formula  space group  method  cell volume per atom [Å3/atom]
Sc₂CuSi₃  P6/mmm  r2SCAN meta-GGA  16
SrCu₃Sn₄O₁₂  Im3̄  r²SCAN+U  11
Hf₂ZrGaC  Cmcm  r2SCAN meta-GGA  17
Cs₄NbO₄  I4̄  rev-vdW-DF2  33